Computed values

compound & system & method & remark & thermochemical reaction threshold ΔE(0 K) [eV] \\
\hline
the gas-phase dissociative ionization e⁻ + InBr3(C2H4) → InBr2(C2H4)⁺ + Br + 2 e⁻ & - & PBE0-D3(BJ)//ωB97X-D3(BJ) & not checked against measurements & 10.33 \\
the gas-phase ion-pair formation e⁻ + HfF4(AsH3) → HfF3(AsH3)⁺ + F⁻ + e⁻ & - & r²SCAN-D4//ωB97X-D3(BJ) & not checked against measurements & 9.81 \\
electron-attachment-induced fragmentation of gaseous Pd(OAc) into OAc⁻ and a neutral palladium atom & - & PBE0-D3(BJ)//ωB97X-D3(BJ) & not checked against measurements & -0.22 \\
gas-phase dissociative electron attachment e⁻ + BCl2(NMe2) → BCl(NMe2) + Cl⁻ & - & ωB97M-V//ωB97X-D3(BJ) & not checked against measurements & 1.66 \\
the gas-phase dissociative ionization e⁻ + P(tBu) → P + tBu⁺ + 2 e⁻ & - & PBE0-D3(BJ)//ωB97X-D3(BJ) & not checked against measurements & 9.14 \\
reaction InCl$_2$(NC$_4$H$_8$)(g) + e⁻ → InCl(NC$_4$H$_8$)⁻(g) + Cl(g) & ligand: pyrrolidino & r²SCAN-D4//ωB97X-D3(BJ) & not checked against measurements & 1.16 \\
gas-phase electron–ClOF collision process yielding the ClO⁺ fragment ion, a neutral F atom and 2 free electrons & - & CCSD(T)//ωB97X-D3(BJ) & not checked against measurements & 12.34 \\
SiCl$_2$Br + I⁺ + 2e⁻ channel in the electron ionization of gas-phase SiCl$_2$BrI & - & ωB97M-V//ωB97X-D3(BJ) & not checked against measurements & 13.35 \\
the gas-phase dissociative electron attachment e⁻ + ZnMe(nBu) → Zn(nBu) + CH3⁻ & - & CCSD(T)//ωB97X-D3(BJ) & not checked against measurements & 3.12 \\
gas-phase dissociative ionization e⁻ + RuMeCl3 → RuMeCl2 + Cl⁺ + 2 e⁻ & - & B2GP-PLYP-D3(BJ)//ωB97X-D3(BJ) & not checked against measurements; a ground state's spin is unsure & 15.60 \\
the gas-phase dissociative ionization e⁻ + RuCpMe(CO)2 → RuCpMe(CO)⁺ + CO + 2 e⁻ & - & B2GP-PLYP-D3(BJ)//ωB97X-D3(BJ) & not checked against measurements & 9.62 \\
gas-phase dissociative ionization e⁻ + AlH(OMe)2 → Al(OMe)2⁺ + H + 2 e⁻ & - & CCSD(T)//ωB97X-D3(BJ) & not checked against measurements & 10.48 \\